DFT results

Within DFT-PBEsol, Rb2NaRhI5Br [#8] is found to have a highest Gamma-point phonon wavenumber of the calculated cell of 225.8 1/cm and a mixing enthalpy with respect to P-3m1 Rb2NaRhBr6 and P-3m1 Rb2NaRhI6 of 1.825 meV per atom.
Within MACE-MPA-0+D3(BJ) (machine-learned potential), Mg3NiO4 [Pm-3m] (+3% uniaxial strain along [110], other dimensions held) is found to have a highest Gamma-point phonon wavenumber of the calculated cell of 521.2 1/cm, a strain-induced change in total energy of 7.774 meV per atom and a uniaxial stress σ (positive in tension) of 8.656 GPa.
Within DFT-r2SCAN, LaMo2C2 [I4/mmm] (remark: doubtful) is found to have a highest Gamma-point phonon wavenumber of the calculated cell of 548.2 1/cm.
Within Stillinger-Weber (force field), ordered Cd0.5Hg0.5S [#122] is found to have a highest Gamma-point phonon wavenumber of the calculated cell of 366.7 1/cm.
Within DFT-PBEsol, K2TaNbO6 [R3] is found to have a highest Gamma-point phonon wavenumber of the calculated cell of 773.6 1/cm and a mixing enthalpy with respect to R-3 KNbO3 and R-3 KTaO3 of 0.991 meV per atom.
Within rVV10, HfZrTiSe4S2 [#8] is found to have a highest Gamma-point phonon wavenumber of the calculated cell of 306.3 1/cm.
ordered Zr0.5Ti0.5Cl3 [#225] was studied in DFT-r2SCAN (remark: not the ground state; doubtful: the result may have an error that comes from the set-up or the analysis), where its highest Gamma-point phonon wavenumber of the calculated cell equals 296.3 1/cm.
Cs2Cu2TeSe [#6] was studied in MACE-MPA-0 (machine-learned potential), where its highest Gamma-point phonon wavenumber of the calculated cell equals 295.7 1/cm and its mixing enthalpy with respect to Cmcm CsCuSe and Cmcm CsCuTe equals 9.055 meV per atom.
LiTeO3F [#12] was studied in SevenNet-l3i5+D3(BJ) (machine-learned potential) (remark: doubtful: it relaxed to a cell whose proportions differ from the given one's by over 8%), where its highest Gamma-point phonon wavenumber of the calculated cell equals 846.3 1/cm.
Within SevenNet-l3i5+D3(BJ) (machine-learned potential), YSbS4 [P2/m] is found to have a highest Gamma-point phonon wavenumber of the calculated cell of 304.0 1/cm.
Sn2TeSe6 [#162] was studied in DFT (LDA), where its highest Gamma-point phonon wavenumber of the calculated cell equals 239.4 1/cm.
CaHN [I4mm] was studied in DFT-r2SCAN, where its highest Gamma-point phonon wavenumber of the calculated cell equals 3390 1/cm.
PtSe2O8 [#12] was studied in MACE-MPA-0+D3(BJ) (machine-learned potential), where its highest Gamma-point phonon wavenumber of the calculated cell equals 910.3 1/cm.
V4Rh4ZnIn3 [#107] was studied in DFT-r2SCAN, where its highest Gamma-point phonon wavenumber of the calculated cell equals 321.4 1/cm.
La2SeSAt2 [Cm] was studied in r2SCAN+D3(BJ), where its highest Gamma-point phonon wavenumber of the calculated cell equals 248.7 1/cm and its mixing enthalpy with respect to R-3m LaSAt and R-3m LaSeAt equals 11.59 meV per atom.
Cu4In3AuSn4 [#121] was studied in DFT-r2SCAN, where its highest Gamma-point phonon wavenumber of the calculated cell equals 186.6 1/cm.